Simulation summary

Crystal  Case  Functional  Remark  Result
gas-phase abstraction reaction of SnCl₄ with SiH₃ to give SnCl₃ and SiH₃Cl  -  ωB97M-V//ωB97X-D3(BJ)  -  quantum tunnelling correction factor at 100 °C from the Eckart model for the highest transition state 1; quantum tunnelling correction factor at 200 °C from the Eckart model for the highest transition state 1; quantum tunnelling correction factor at 300 °C from the Eckart model for the highest transition state 1; quantum tunnelling correction factor at 400 °C from the Eckart model for the highest transition state 1
gas-phase reaction MoOCl4 + Si(OH)(CH3)(OSiH3)2 → MoO(OSi(CH3)(OSiH3)2)Cl3 + HCl  second reactant: a molecular model of a silanol beside a methyl; surface modeled: a low-k organosilicate  ωB97M-V//ωB97X-D3(BJ)  -  quantum tunnelling correction factor at 100 °C from the Eckart model for the highest transition state 1; quantum tunnelling correction factor at 200 °C from the Eckart model for the highest transition state 1; quantum tunnelling correction factor at 300 °C from the Eckart model for the highest transition state 1; quantum tunnelling correction factor at 400 °C from the Eckart model for the highest transition state 1
addition channel of the gas-phase WOF₄ + HI reaction leading to W(OH)F₄I  -  ωB97M-V//ωB97X-D3(BJ)  -  quantum tunnelling correction factor at 100 °C from the Eckart model for the highest transition state 2.5; quantum tunnelling correction factor at 200 °C from the Eckart model for the highest transition state 1.7; quantum tunnelling correction factor at 300 °C from the Eckart model for the highest transition state 1.4; quantum tunnelling correction factor at 400 °C from the Eckart model for the highest transition state 1.3
gas-phase reaction Ru(C6H6) + Si(NH2)4 → RuH(NHSi(NH2)3)(C6H6)  second reactant: a molecular model of an amino group; surface modeled: silicon nitride  ωB97M-V//ωB97X-D3(BJ) (ωB97X-V for some structures)  another of the model's groups binds in the highest saddle, which may lie too low  Eckart-barrier tunneling enhancement factor at the highest saddle point of the singlet route at 100 °C 1; Eckart-barrier tunneling enhancement factor at the highest saddle point of the singlet route at 200 °C 1; Eckart-barrier tunneling enhancement factor at the highest saddle point of the singlet route at 300 °C 1; Eckart-barrier tunneling enhancement factor at the highest saddle point of the singlet route at 400 °C 1
gas-phase reaction Si(CH3)3(N(CH3)2) + SiH3NHSiH3 → Si(CH3)3(N(SiH3)2) + HN(CH3)2  second reactant: a molecular model of an imide bridge; surface modeled: silicon nitride  ωB97M-V//ωB97X-D3(BJ)  -  quantum tunnelling correction factor at 100 °C from the Eckart model for the highest transition state 1; quantum tunnelling correction factor at 200 °C from the Eckart model for the highest transition state 1; quantum tunnelling correction factor at 300 °C from the Eckart model for the highest transition state 1; quantum tunnelling correction factor at 400 °C from the Eckart model for the highest transition state 1
gas-phase reaction Hf(CH3O)3Cp + SiH3OH → Hf(OSiH3)(CH3O)3 + CpH  second reactant: a molecular model of a lone silanol, in its smallest model; surface modeled: silica  ωB97M-V//ωB97X-D3(BJ)  -  quantum tunnelling correction factor at 100 °C from the Eckart model for the highest transition state 2.7; quantum tunnelling correction factor at 200 °C from the Eckart model for the highest transition state 1.8; quantum tunnelling correction factor at 300 °C from the Eckart model for the highest transition state 1.5; quantum tunnelling correction factor at 400 °C from the Eckart model for the highest transition state 1.3
gas-phase abstraction reaction of Zn(C₂H₅)₂ with CH₃ to give Zn(CH₃CH)(C₂H₅) and CH₄  -  ωB97M-V//ωB97X-D3(BJ)  -  quantum tunnelling correction factor at 100 °C from the Eckart model for the highest transition state 7; quantum tunnelling correction factor at 200 °C from the Eckart model for the highest transition state 3.1; quantum tunnelling correction factor at 300 °C from the Eckart model for the highest transition state 2.1; quantum tunnelling correction factor at 400 °C from the Eckart model for the highest transition state 1.7
gas-phase oxidative-addition pathway from Pt(CH₃)₂(CO)₂ + HCl to PtH(CH₃)₂Cl(CO)₂  -  ωB97M-V//ωB97X-D3(BJ)  -  quantum tunnelling correction factor at 100 °C from the Eckart model for the highest transition state 1.6; quantum tunnelling correction factor at 200 °C from the Eckart model for the highest transition state 1.3; quantum tunnelling correction factor at 300 °C from the Eckart model for the highest transition state 1.2; quantum tunnelling correction factor at 400 °C from the Eckart model for the highest transition state 1.2